DFT results

| Compound | Space group | System | Theory | Remark | Result |
|---|---|---|---|---|---|
| hydroxylated monoclinic HfO2(-111), with 2.3 terminal OH and 2.3 bridging OH per nm² | - | reaction O-H* + O-SiCl3* → (O)2SiCl2* + HCl (later ligand exchange; following O-H* + SiCl4 → O-SiCl3* + HCl; the grafted Si is bonded to two O of the surface), 1.31 nm² cell | HSE06-D3(BJ)//r2SCAN+rVV10 | not checked against measurements | reaction energy (to the separated products, at the best site found) 0.81 eV |
| a free-standing (110) film of 6 cation layers cut from rutile (P42/mnm) TiO2 | - | 2×1 cell, bare, doped with 1 Al for Ti and 1 F for O per 38 Å² cell, dopants in the middle layers | one-shot HSE06 on r2SCAN+rVV10 orbitals and geometries | not checked against measurements; one-shot gaps come out too wide in this compound; the k-mesh can miss a band edge | electron affinity (face with the higher vacuum level) 4.60 eV; electron affinity (face with the lower vacuum level) 4.39 eV; theoretical band gap (counting any surface states) 3.78 eV |
| bare silicon (111) in the adatom and rest-atom (2×2) reconstruction | - | C atom (in C5H7O2; bonded to H and 2 C) of reacted acetylacetone (enol) (split into C5H7O2 (on Si) and H (on Si)), adsorption density 0.65 nm⁻² | r2SCAN ΔSCF on r2SCAN+rVV10 geometries | not checked against measurements; the real surface's full reconstruction is left out; other products may be lower; less sure, as electrons probably drifted into a level that the hole pulls down | core-level C 1s binding-energy shift (relative to C bonded to H and 2 C in gaseous Hacac) -0.41 eV; final-state (screening) part of the C 1s shift (relative to C bonded to H and 2 C in gaseous Hacac) -2.27 eV |
| ZrO2 (amorphous) | - | reaction Zr-O + HBr → Zr-Br + H-O of one molecule with one Zr-O bond, TS for attack on Zr at one typical site: 2.18 Å bond, Zr with 7 O neighbors, leaving O with 3 Zr neighbors, angles to the bond 102° and 103° | r2SCAN+rVV10 | a learned potential made the glass; other bonds change too; the attacked bond doesn't fully break | imaginary wavenumber with the rest of the glass held still 114 cm-1; distance from the attacked Zr to the leaving O 2.13 Å; distance from the attacked Zr to the molecule's Br 2.92 Å; distance from the molecule's Br to the transferred H 1.51 Å; distance from the leaving O to the transferred H 1.65 Å |
| TaCl5 on the wurtzite ZnO (10-10) surface, bare | - | intact molecule, surface coverage 0.75 nm^-2 | RPBE-D3//r2SCAN+rVV10 | not checked against measurements; at best metastable, as a reacted form is lower in r2SCAN+rVV10; a bond of the surface opens | adsorption energy (negative if bound) -3.34 eV |
| (Na, Nb) co-substituted perovskite BaTiO3 (2 Na on Ba sites and 2 Nb on Ti sites per 8 formula units) | - | one quasirandom supercell, relaxed to zero stress, Cm, pseudocubic axes chosen so that a ≤ b ≤ c | LDA | not checked against measurements; the cell is polar, so this may be a frozen ferroelectric's response; includes local shifts around the defects | ionic polarization from formal charges 18.5 μC/cm² |
| amorphous oxide of In and Zn in the atomic ratio 2:1 | - | Zn atom (bonded to 5 O; 3.89 Å from the defect) at interstitial H (charge -1; as H on metal; nearest metals Zn at 1.8 Å, In at 1.9 Å, Zn at 2.3 Å, Zn at 2.9 Å and In at 3.5 Å) | LAK on r2SCAN geometries | such values missed their lab check; a learned potential made the glass; usually not the lowest form at this charge | quadrupole coupling C_Q of ⁶⁷Zn 16.1 MHz |
| H adatom on Al/Rh-terminated RhAl(110) pre-dosed with AlCl at 3.0 nm⁻² | - | surface cell area 1.01 nm² | rev-vdW-DF2 | the search may have missed a lower arrangement of the layer | shortest bond from adsorbate H to surface Rh 1.83 Å |
| amorphous InGaZnO4 of low density (4.75 g/cm³) | - | Zn atom (neighbours O at 1.86, 1.88 and 1.91 Å; nearest metal Ga at 3.06 Å; 4.64 Å from the defect) at an O vacancy with two H 3.0 Å away (charge +1; as H2; the missing O was bonded to 1 Ga and 2 Zn; the metals nearest to the vacant site are Ga at 1.8 Å, Zn at 2.6 Å, Zn at 2.8 Å, In at 3.1 Å and Ga at 3.7 Å) | LAK on r2SCAN geometries | a learned potential made the glass; the structure isn't a minimum in HSE06; this form is never the stable one in HSE06 | net s spin on the atom (in its PAW sphere) 0.004 electrons; net p spin on the atom (in its PAW sphere) 0.003 electrons; net d spin on the atom (in its PAW sphere) 0.001 electrons |
| Fe on Pd's site in free-standing monolayer PdSe2 (pentagonal) | - | - | rev-vdW-DF2 | not checked against measurements | formation energy when neutral (from bcc Fe and fcc Pd) 1.00 eV |
| amorphous 3:2:1 indium-gallium-zinc oxide | - | mean spectrum of 8 random O atoms, quenched sample no. 8, free of defects, convolved with a 1 eV broadening function, energies calibrated on the observed peak of ZnO | r2SCAN with a full core hole | not checked against measurements; a learned potential made the glass | peak cross-section of the O K-edge absorption (1st of 2 peaks) 0.94 Mb; peak cross-section of the O K-edge absorption (2nd of 2 peaks) 0.86 Mb |
| As dangling bond (backed by one Al, one Ga and one In) near the interface of Al2O3 on As-terminated In0.5Ga0.5As(001) | - | 1.1 Å into the In0.5Ga0.5As from interface 1, the upper As-terminated (001) face of In0.5Ga0.5As against Al2O3, total charge 0, reaction: among the atoms of As• + NH3, a step that breaks As-As and N-H and forms As-H and As-N | RPBE + transition-state theory with a kT/h prefactor | one path at one site in one model; a more direct path may be much lower; not checked against measurements | log10 of the zero-point-corrected forward rate per second (at 125 °C) 1.6; log10 of the zero-point-corrected forward rate per second (at 400 °C) 6.4; log10 of the zero-point-corrected reverse rate per second (at 125 °C) 9.3; log10 of the zero-point-corrected reverse rate per second (at 400 °C) 11.0 |
| bare TiN(100) | - | N atom (in C4H12NSi; bonded to 2 C and Si, and to Ti of the surface) of the adsorbed product of the step SiH2(NEt2)2 → SiH2(NEt2)* + NEt2*, coverage 0.86 per nm² | r2SCAN ΔSCF on r2SCAN+rVV10 geometries | its lab check passed, but had no case like this; the program warned about the relaxation's electronic state; the product may have lower forms; the hole is probably overscreened in this small cell | core-level N 1s binding energy (from the Fermi level, calibrated to one measured line) 400.04 eV; core-level N 1s binding-energy shift (relative to the substrate's own line) 2.82 eV; final-state (screening) part of the N 1s shift (relative to the substrate's own line) 1.48 eV |
| alpha-Al2O3 | #167 | C dopant on an Al site neighboring a F dopant on an O site, charge +3, spin 1/2, about C1 symmetry, nucleus: O with 3 Al at 1.80 to 1.85 Å, 2.65 Å from the atom with the most spin | r2SCAN on HSE06 geometries | in a test radical the isotropic part was over 25% off the all-electron value | isotropic ¹⁷O hyperfine coupling a -9.21 MHz; axial ¹⁷O hyperfine coupling b (A∥ = a + 2b) -7.92 MHz |
| S on As's site in free-standing monolayer arsenene (buckled honeycomb) | - | - | r2SCAN+rVV10 | not checked against measurements | formation energy when neutral (from α-S and solid As) 0.67 eV; formation energy when neutral (with As from the monolayer itself and the rest from the elements) 0.77 eV |
| NbB2 | P6/mmm | Fe migration by the vacancy mechanism, on Nb's site, paired with a vacancy of Nb | r2SCAN | not checked against measurements; the ideal crystal is unstable in this method | solute-vacancy binding energy (positive if they attract) 0.01 eV |